{"formula": "BaCsPoF", "sg": "P4/nmm", "case": "start: HSE06", "xc": "GW (G₀W₀@HSE06)", "calculated band gap E_g [eV]": 2.58}
{"formula": "NbPd3Hg2Se6", "sg": "P-3m1", "xc": "DFT-r2SCAN", "average volume per atom [Å³/atom]": 22.1}
{"formula": "Tl3Cl5", "sg": "P-42m", "xc": "DFT-HSE06", "calculated lowest direct bandgap [eV]": 2.57}
{"formula": "tetragonal MoPr2O6", "sg": "I41/acd", "case": "temperature: 1600", "xc": "PET-OMat corrected by r2SCAN, by classical dynamics at 300 K", "linear thermal expansion coefficient at 300 K from molecular dynamics with a DFT-corrected potential [10⁻⁶/K]": 11.7}